Simulation summary

With r2SCAN, we obtain for an O atom (bonded to 3 Ga; 2.47 Å from the defect) at an O vacancy (charge 0; the missing O was bonded to 1 In, 1 Ga and 1 Zn; nearest metals Ga at 1.5 Å, Zn at 1.7 Å, In at 2.1 Å, Ga at 2.8 Å and Ga at 3.3 Å) in underdense amorphous InGaZnO4 of density 5.53 g/cm³ (remark: not checked against measurements; a learned potential made the glass; with the core hole its sign may differ) an initial-state chemical shift of the O 1s binding energy from its mean in the defect-free film of 0.86 eV and a ΔEB(O 1s, initial state) with respect to the same site in the defect-free cell of -0.01 eV.